First-principles data

VMo(100) [P4/nmm], t_film = 12.2 Å by GGA-PBEsol (remark: doubtful: the cells may differ in a second way, such as a distortion that only some of them made, so their differences needn't come from the stated change) -> density of states N(E) averaged over approximately EF ± 0.2 eV 0.946 states/eV per atom
CaLaSi₂(001) [Cmcm], t_film = 16.4 Å by r2SCAN+D3(BJ) -> density of states N(E) averaged over approximately EF ± 0.2 eV 0.470 states/eV per atom